Calculated properties

formula & system & method & remark & result \\
\hline
gaseous Mo(allyl)3⁺ & cation of: tris(allyl)molybdenum & ωB97M-V//ωB97X-D3(BJ) & a ground state's spin is unsure & lowest-energy spin multiplicity 1 \\
gaseous NiHI & name: hydridoiodonickel & ωB97M-V//ωB97X-D3(BJ) & - & lowest-energy spin multiplicity 3 \\
gaseous W(NtBu)(NMe2)⁺ & cation of: (tert-butylimido)(dimethylamido)tungsten & ωB97M-V//ωB97X-D3(BJ) & a ground state's spin is unsure; spin-contaminated & lowest-energy spin multiplicity 1 \\
gaseous BMeI⁻ & anion of: iodo(methyl)boron & ωB97M-V//ωB97X-D3(BJ) & - & lowest-energy spin multiplicity 1 \\
gaseous LaF & name: lanthanum monofluoride & ωB97M-V//ωB97X-D3(BJ) & spin-contaminated & lowest-energy spin multiplicity 1 \\
gaseous NiCl2(py) & py: pyridine & ωB97M-V//PBE0-D3(BJ) & - & spin multiplicity 2S+1 of the electronic ground state 3 \\
gaseous RhCl(CO)2⁺ & cation of: dicarbonylchlororhodium & ωB97M-V//ωB97X-D3(BJ) & - & lowest-energy spin multiplicity 2 \\
gaseous VOCl2⁺ & cation of: dichlorooxovanadium & ωB97M-V//ωB97X-D3(BJ) & - & lowest-energy spin multiplicity 1 \\